[harmonic transition-state theory on rev-vdW-DF2] the reaction SiIN(C(CH3)(NCH3))(CH3)* → SiN(C(CH3)(NCH3))(CH3)* + I* on Ni/Si-terminated NiSi(010) (axes b < a < c) (remark: this method missed its lab check on barriers): lg(k_fwd/s⁻¹) at 200 °C = 11.7, lg(k_fwd/s⁻¹) at 300 °C = 11.7, lg(k_fwd/s⁻¹) at 400 °C = 11.8, base-10 logarithm of the per-site reverse rate constant in s⁻¹ at 300 °C and unit coverages = 8.9
[harmonic transition-state theory on rev-vdW-DF2] dissociation of adsorbed NH3 into adsorbed NH2 and H on Al(CH3)-precovered Al/Co-terminated CoAl(110) (6.6 Al(CH3)/nm²), in-plane cell area 0.91 nm² (remark: this method missed its lab check on clean surfaces' barriers; the layer rearranges into a higher form than its reference, and a lower one may exist): lg(k_fwd/s⁻¹) at 200 °C = 2.2, lg(k_fwd/s⁻¹) at 300 °C = 4.0, lg(k_fwd/s⁻¹) at 400 °C = 5.3, base-10 logarithm of the per-site reverse rate constant in s⁻¹ at 300 °C and unit coverages = 3.0, common logarithm of the reaction probability per surface collision from the gas phase at 300 °C, layer blocking not included = -9.6
[harmonic transition-state theory on r2SCAN+rVV10//rev-vdW-DF2] surface reaction C2H2* → CHC* + H* over θ-CuAl2(101) (Al/Cu termination) (remark: the same calculation in rev-vdW-DF2 missed its lab check on barriers): lg(k_fwd/s⁻¹) at 200 °C = -4.5, lg(k_fwd/s⁻¹) at 300 °C = -1.3, lg(k_fwd/s⁻¹) at 400 °C = 0.9, base-10 logarithm of the per-site reverse rate constant in s⁻¹ at 300 °C and unit coverages = 2.3, log10 of the reactive sticking coefficient at 300 °C = 0.0
[harmonic transition-state theory on RPBE//rev-vdW-DF2] the reaction C2H6* → 2 CH3* on Al/Ru-terminated RuAl(110) (remark: only an estimate, as no saddle converged; the reactant is unbound in this method, so this means little): lg(k_fwd/s⁻¹) at 200 °C = -13.5, lg(k_fwd/s⁻¹) at 300 °C = -9.1, lg(k_fwd/s⁻¹) at 400 °C = -5.9